Computed values

PBEsol gives neutral antisite zinc on the cobalt sublattice (Zn(Co)) in Zn10Co2Y [C2/m] (vs. pure elements, 26 atoms/cell) (remark: doubtful: it relaxed to a cell whose proportions differ from the given one's by over 8%) a formation energy E_f of -0.18 eV. mBEEF gives the neutral ruthenium vacancy (V(Ru)) in RuHf2Ge2 [P4/mbm] (vs. pure elements, 30 atoms/cell) (remark: doubtful: it includes the strain energy of another functional's geometry) a formation energy E_f of 2.53 eV. HSE06 predicts that neutral hydrogen at an interstitial site (H(i)) in Zr6B2CS3 [P-1] (vs. pure elements, 36 atoms/cell) (remark: doubtful: it includes the strain energy of another functional's geometry) has a formation energy E_f of 0.23 eV. HSE06 predicts that the neutral germanium vacancy (V(Ge)) (site 1 of 4) in Cu2GeTe3 [P1] (vs. pure elements, 24 atoms/cell) (remark: doubtful: it includes the strain energy of another functional's geometry) has a formation energy E_f of 1.77 eV. r²SCAN+D3(BJ) predicts that a neutral Zn-on-N antisite in Sc3ZnN [Imma] (30-atom cell, from the pure elements) (remark: doubtful: it includes the strain energy of another functional's geometry) has a formation energy E_f of 8.36 eV. PET-OMat-S (machine-learned potential) predicts that the neutral aluminum self-interstitial (Al(i)) in Al5InSb6 [P3m1] (vs. pure elements, 48 atoms/cell) has a formation energy E_f of 1.79 eV. r2SCAN gives a neutral Si vacancy (site 3 of 6) in Si5C [P-4m2] (48-atom cell, C-rich) (remark: doubtful) a formation energy E_f of 2.56 eV. SevenNet-l3i5 (machine-learned potential) predicts that the neutral palladium vacancy (V(Pd)) (next to 2 Co, 8 Fe and 3 Pd) in Ni2PdCoFe4 [Pm] (vs. pure elements, 48 atoms/cell) has a formation energy E_f of 2.37 eV. N12 gives neutral antisite platinum on the manganese sublattice (Pt(Mn)) (site 2 of 2) in PtMn3N [P-4m2] (vs. pure elements, 40 atoms/cell) (remark: doubtful: it includes the strain energy of another functional's geometry) a formation energy E_f of 0.48 eV. HSE06 gives the neutral oxygen self-interstitial (O(i)) in NbCaSi2O7 [C2] (vs. pure elements, 33 atoms/cell) (remark: doubtful: it includes the strain energy of another functional's geometry) a formation energy E_f of -3.06 eV. rVV10 predicts that a neutral Mo vacancy in WMoSe4 [R3m] (24-atom cell, from the pure elements) has a formation energy E_f of 4.59 eV. HSE06 predicts that the neutral aluminum vacancy (V(Al)) in Al2CuPd [P4/mmm] (vs. pure elements, 32 atoms/cell) (remark: doubtful: it includes the strain energy of another functional's geometry) has a formation energy E_f of 1.35 eV. r2SCAN gives a neutral Se vacancy (site 1 of 2) in Cd8S3Se3Te2 [Pm] (32-atom cell, from the pure elements) a formation energy E_f of 3.07 eV. rVV10 predicts that neutral antisite tungsten on the molybdenum sublattice (W(Mo)) (site 2 of 2) in Mo2WTaS8 [Pm] (vs. pure elements, 24 atoms/cell) has a formation energy E_f of 0.21 eV. r2SCAN predicts that a neutral P-on-Se antisite (site 2 of 2) in Y6GeP2Se3 [P-1] (36-atom cell, from the pure elements) has a formation energy E_f of 0.51 eV. PET-OMAD-S (machine-learned potential) predicts that the neutral germanium vacancy (V(Ge)) (site 1 of 11) in SnGe15 [Amm2] (supercell size: 32 atoms, chemical potential limit: Sn-rich) has a formation energy E_f of 2.00 eV.